First-principles data

Q: What does DFT-HSE06 give for an O vacancy with added H near the interface of Al2O3 on As-terminated In0.5Ga0.5As(001) (1.0 Å into the amorphous Al2O3 from interface 1, the upper As-terminated (001) face of In0.5Ga0.5As against Al2O3) (remark: one site in one model; one charge is only metastable; the glass itself may hold the carrier; this method missed its lab check)?
A: The transition level above valence band of In0.5Ga0.5As (+1/0) is 0.91 eV.